Calculated properties

Compound & System & Functional & Nearest-neighbor Au-Sb distance (charge state 0) [angstrom] & Gold displacement from the lattice site in the 0 charge state [angstrom] & Nearest-neighbor Au-Sb distance (charge state -1) [angstrom] & Gold displacement from the lattice site in the -1 charge state [angstrom] & Nearest-neighbor Au-Sb distance (charge state -2) [angstrom] & Gold displacement from the lattice site in the -2 charge state [angstrom] \\
\hline
B3 AlSb & substitutional gold impurity at the aluminum site (AuAl) & r2SCAN+rVV10 & 2.65 & 0.12 & 2.64 & 0.07 & 2.64 & 0.03 \\